{"compound": "In₃Zr", "system": "(100)-oriented film, thickness ~11 Å, Mg replacing the outermost In atoms", "method": "DFT-HSE06", "density of electronic states g(E) within roughly 0.2 eV on either side of the Fermi level [states/eV per atom]": 0.615}
{"compound": "MoV₁₀(1 0 0) surface", "space_group": "C2/m, No. 12", "system": "10.6 Å slab", "method": "DFT-PBEsol", "density of electronic states g(E) within roughly 0.2 eV on either side of the Fermi level [states/eV per atom]": 1.387}
{"compound": "Ca3PtAl3Sn2", "space_group": "P-62m", "system": "(10-10) surface, 6.3 Å film", "method": "DFT-HSE06", "remark": "doubtful", "density of electronic states g(E) within roughly 0.2 eV on either side of the Fermi level [states/eV per atom]": 0.555}
{"compound": "Al2C", "space_group": "P-3m1", "system": "(11-20) surface, 4.6 Å film", "method": "DFT (LDA)", "density of electronic states g(E) within roughly 0.2 eV on either side of the Fermi level [states/eV per atom]": 0.429}
{"compound": "Ti₃VC₃N(112̄0) surface", "space_group": "R3m, No. 160", "system": "4.5 Å slab", "method": "DFT-r2SCAN", "density of electronic states g(E) within roughly 0.2 eV on either side of the Fermi level [states/eV per atom]": 0.399}
{"compound": "Y₂SbTe(1 1 0) surface", "space_group": "P4/mmm, No. 123", "system": "12.2 Å slab", "method": "DFT-HSE06", "remark": "doubtful", "density of electronic states g(E) within roughly 0.2 eV on either side of the Fermi level [states/eV per atom]": 0.279}
{"compound": "SnRh₃(1 1 1) surface", "space_group": "Pm3̄m, No. 221", "system": "9.0 Å slab", "method": "DFT-r2SCAN", "density of electronic states g(E) within roughly 0.2 eV on either side of the Fermi level [states/eV per atom]": 0.961}
{"compound": "Al₂NiPd₃Zr₂", "space_group": "P3m1, No. 156", "method": "SOGGA", "density of electronic states g(E) within roughly 0.2 eV on either side of the Fermi level [states/eV per atom]": 0.634}
{"compound": "CoSeS(0 0 1) surface", "space_group": "P2₁3, No. 198", "system": "8.3 Å slab", "method": "DFT-r2SCAN", "density of electronic states g(E) within roughly 0.2 eV on either side of the Fermi level [states/eV per atom]": 0.552}
{"compound": "Hf2CrB6", "space_group": "P6/mmm", "system": "(10-10) surface, 9.2 Å film", "method": "DFT-HSE06", "density of electronic states g(E) within roughly 0.2 eV on either side of the Fermi level [states/eV per atom]": 0.252, "spin polarisation of the electronic states near the Fermi level [%]": -29.60, "maximum atom-resolved spin moment [μ_B]": 2.450}
{"compound": "half-Heusler RhMnSb(1 1 0) surface", "system": "6.4 Å slab", "method": "DFT-PBEsol", "density of electronic states g(E) within roughly 0.2 eV on either side of the Fermi level [states/eV per atom]": 0.955, "maximum atom-resolved spin moment [μ_B]": 3.852}
{"compound": "FeTiSi(0 1 0) surface", "space_group": "Pnma, No. 62", "system": "7.7 Å slab", "method": "DFT-PBEsol", "density of electronic states g(E) within roughly 0.2 eV on either side of the Fermi level [states/eV per atom]": 0.809, "spin polarisation of the electronic states near the Fermi level [%]": -5.37, "maximum atom-resolved spin moment [μ_B]": 1.250}